Calculated properties

When a neutral interstitial H atom in R8 germanium (biaxially strained by +1% in the (0001) plane, cell of 32 atoms) is calculated with DFT-PBE, the max. displacement of host atoms is 0.474 angstrom.
When neutral interstitial Si in Ge2Si5 (#44) (28-atom supercell) is calculated with DFT-PBEsol, the max. displacement of host atoms is 1.524 angstrom.
When a neutral B interstitial in W (Im-3m) (32-atom cell) is calculated with DFT-r2SCAN, the max. displacement of host atoms is 0.377 angstrom.
When neutral interstitial Si in NiCoSi4 (#123) (24-atom supercell) is calculated with DFT-PBE, the max. displacement of host atoms is 1.927 angstrom.